First-principles data

magnesium tetrahydroborate (space group P$\bar{4}$n2, no. 118) was studied in r²SCAN+rVV10, where its formation enthalpy equals -0.24 eV atom⁻¹.